r2SCAN+rVV10 run on Pt(111)/w-Al₀.₆₇Sc₀.₃₃N(0001)/Pt(111) capacitor in short circuit, 6 cation planes thick, ordered alloy with zigzag chains of the rarer cation, fcc Pt strained to fit the film, abrupt single-domain model, at the interface that the polarization points away from (remark: not checked against measurements) finished: areal density of contacts from the film's Al to the electrode's Pt = 21.7 per nm², shortest length of contacts from the film's Al to the electrode's Pt = 3.01 Å, mean length of contacts from the film's Al to the electrode's Pt = 3.05 Å